Calculated properties

* outward diffusion of N at the Al-terminated γ-TiAl(110) surface, indices of the four-atom cell, 1.5 N atoms/nm², from its most stable site up to 2.15 Å deep to that on the surface: r2SCAN+rVV10 on rescaled rev-vdW-DF2 geometries (remark: not checked against measurements; the slab may have a lower magnetic state) overall barrier (without zero-point energy) 2.04 eV
* hydroxyl-covered β-Ga2O3(010) surface bearing 5.8 terminal and 5.8 bridging OH groups nm⁻², reaction O-H* + HfCl4 → O-HfCl3* + HCl (first ligand exchange), cell cross-section 1.37 nm² parallel to the surface: RPBE//r2SCAN+rVV10 (remark: r2SCAN+rVV10 missed its lab check on barriers; a higher saddle may lie on the way; the path ends above the lowest product, and the step's own rise may be far lower) overall barrier (largest rise from any state to a later one, desorption included) 1.56 eV
* amorphous Ta2O5 with a surface OH density of 4.7 nm⁻², etch step *Ta + *OH + HCl(g) + H2O(g) → *Ta-Cl + H2O(g) + H2O(g) (HCl turning OH into H2O, with H2O as the proton's relay), initial Ta coordination: O at 1.90, O at 1.90, O at 1.90, O at 2.04, O at 2.09, O at 2.10 Å, lateral cell area 1.27 nm²: HSE06-D3(BJ)//r2SCAN+rVV10 (remark: not checked against measurements; a better way to the gas may need less; a higher saddle may lie on the way; one patch of a glass that a learned potential made; the saddle covers only a later part of the step; the surface is metastable, as it has a lower form) overall barrier (largest rise from any state to a later one, desorption included) 1.86 eV
* bare rutile SnO2(110), etch step *OH + *OH → *O + H2O(g) (H2O forming from OH and a neighbouring OH; once the site has reacted with 2 HBr), 1.29 nm² cell: HSE06-D3(BJ)//r2SCAN+rVV10 (remark: not checked against measurements; a higher saddle may lie on the way; includes a rearrangement after desorption; sensitive to the slab's thickness; the initial surface may have a lower form) overall barrier (largest rise from any state to a later one, desorption included) 2.45 eV
* ZnF2(110), ligand transfer F* + HCOOH → HCOO* + HF, which hands HCOO to a top Zn atom (originally bonded to 5 F), simulation cell with a 1.65 nm² cross-section parallel to the surface: rev-vdW-DF2//r2SCAN+rVV10 (remark: r2SCAN+rVV10 missed its lab check on barriers; the product has a lower form) overall barrier (largest rise from any state to a later one, desorption included) 1.10 eV
* α-cristobalite SiO2(101) with 4.9 single silanols per nm², reaction O-Ta(OEt)4* + H2O → O-Ta(OH)(OEt)3* + EtOH (co-reactant's ligand exchange; following O-H* + Ta(OEt)5 → O-Ta(OEt)4* + EtOH; the grafted Ta is bonded to one O and one OH of the surface), 1.63 nm² cell: rev-vdW-DF2//r2SCAN+rVV10 (remark: r2SCAN+rVV10 missed its lab check on barriers; the path ends above the lowest product, and the step's own rise may be far lower) overall barrier (largest rise from any state to a later one, desorption included) 1.44 eV
* β-phase Si3N4 (0001) surface functionalized with NH2 at 6.0 groups/nm² and NH at 6.0 groups/nm², etch step (*N)2(*NH)Si(CH3) + HF(g) + H2O(g) → (*N)2SiF(CH3)···*NH2 + H2O(g) (HF adding across the Si-N back bond (to *NH), with H2O as the proton's relay), computational cell spanning 1.50 nm² in the surface plane: HSE06-D3(BJ)//r2SCAN+rVV10 with a CCSD(T) cluster correction (remark: r2SCAN+rVV10 missed its lab check on barriers; a better way to the gas may need less; a proton is already shared or passed in the adsorbed state) overall barrier (largest rise from any state to a later one, desorption included) 1.87 eV
* LaF3(0001), ligand transfer F* + Al(CH3)3 → CH3* + AlF(CH3)2, which hands CH3 to a top La atom (originally bonded to 9 F; already with 1 CH3 in place of as many F), simulation cell with a 1.33 nm² cross-section parallel to the surface: HSE06-D3(BJ)//r2SCAN+rVV10 (remark: r2SCAN+rVV10 missed its lab check on barriers; a higher saddle may lie on the way; a lower path may exist; the ligand ends on another atom) overall barrier (largest rise from any state to a later one, desorption included) 2.38 eV
* slab of Si(111) whose top-layer atoms are each capped with one H, etch step (*Si)Ge(OH)3 + H(g) → *Si• + GeH(OH)3(g) (H• breaking the last Ge-Si back bond, from the Ge side), computational cell spanning 1.15 nm² in the surface plane: RPBE//r2SCAN+rVV10 (remark: r2SCAN+rVV10 missed its lab check on barriers; for an etchant aimed at that atom, though a free one may go elsewhere; no saddle was found; semilocal DFT tends to lower or remove radicals' barriers) overall barrier (largest rise from any state to a later one, desorption included) 0.00 eV
* F out-diffusion at the Co/Si-terminated CoSi(100) surface, F_sub → F_ads between lowest-energy sites, starting depth ≤ 2.15 Å, weakest-bound of 4 adatoms per cell (5.1 nm⁻²), the rest coadsorbed: BEEF-vdW on rescaled rev-vdW-DF2 geometries (remark: not checked against measurements; the saddle leads to a state with another adatom moved) overall barrier (without zero-point energy) 0.03 eV
* 5-coordinated surface site of ScF3 (100), ligand transfer F* + SiBr4 → Br* + SiFBr3, which hands Br to a top Sc atom (originally bonded to 5 F), simulation cell with a 1.62 nm² cross-section parallel to the surface: ωB97M-V//r2SCAN+rVV10 (remark: r2SCAN+rVV10 missed its lab check on barriers; a more strongly bound state lies off this path) overall barrier (largest rise from any state to a later one, desorption included) 0.40 eV
* outward C migration at ferromagnetic Ni(111), from the preferred subsurface site in the top 2.15 Å to the preferred adsorption site, at 2.1 C atoms per nm²: rev-vdW-DF2 (remark: this method missed its lab check) overall barrier (without zero-point energy) 1.30 eV, zero-point correction to the barrier -0.02 eV, rate prefactor (300 °C) 7.9e+12 s⁻¹